At the SOGGA level, Ir5Pt3Ni2 in Cm shows a net moment of 0.1 μB per atom.